First-principles data

[HSE] HfMoTi2N4 [Pmmm], on the lattice of HfZrTi2N4: electronic density of states near the Fermi level (within about 0.2 eV) = 0.307 states/eV per atom
[LDA] sodium ozonide [P2₁], +1% uniaxial strain along [001], other dimensions held: electronic density of states near the Fermi level (within about 0.2 eV) = 1.141 states/eV per atom
[r²SCAN] LaNiSi2 [R3m]: electronic density of states near the Fermi level (within about 0.2 eV) = 0.464 states/eV per atom, average Fermi velocity = 4.173 10⁵ m/s, direction-averaged ω_p = 3.657 eV, intraband plasma frequency ω_p (E ∥ ab) = 3.836 eV, intraband plasma frequency ω_p (E ∥ c) = 3.268 eV, (ρλ)_avg over directions = 18.06 10⁻¹⁶ Ω m²
[rev-vdW-DF2] BaCaSnBi [Pmmm]: electronic density of states near the Fermi level (within about 0.2 eV) = 0.538 states/eV per atom, average Fermi velocity = 7.424 10⁵ m/s